Simulation summary

orthorhombic Cd1 Cs2 Ge4 (space group Imm2), gap: own, wavelength: 1550, thickness: 500 by r²SCAN+rVV10 with independent particles and r²SCAN+rVV10's gap, at 1550 nm → refractive index at 1550 nm (for photon energies below the direct gap) 2.90, Δn at 1550 nm (for hν < direct E_g) 0.766
monoclinic Mg5 N3 O3 Ta1 (space group Cm), gap: HSE06, wavelength: 1550, thickness: 500 by r²SCAN+rVV10 with independent particles and HSE06's gap, at 1550 nm → refractive index at 1550 nm (for photon energies below the direct gap) 2.29, Δn at 1550 nm (for hν < direct E_g) 0.236